AlP (aluminium phosphide) (space group P42/mnm, no. 136), (100) biaxial strain, ε = +1% by GFN1-xTB (tight binding) → energy relative to the unstrained cell 1.369 meV/atom, mean in-plane stress, positive in tension 0.980 GPa
Mg3AlB8 (space group P6/mmm, no. 191) by PBEsol → resistivity at 300 K 5 μΩ cm
rhombohedral graphite (carbon) (space group R-3m, no. 166) by r2SCAN+rVV10 (remark: without LO-TO splitting) → top optical phonon 1594 cm⁻¹ [expt.: C (diamond, Fd-3m): highest zone-centre phonon = 1332 cm⁻¹ (single crystal, Raman)]
Sn3S2Se4 (space group P-3m1, no. 164), (0001) biaxial strain, ε = +4.5% by PET-OMAD-S+D3(BJ) (machine-learned potential) (remark: doubtful: it relaxed to a cell whose proportions differ from the given one's by over 8%) → lowest optical phonon at the zone centre (negative if imaginary) 36.48 cm⁻¹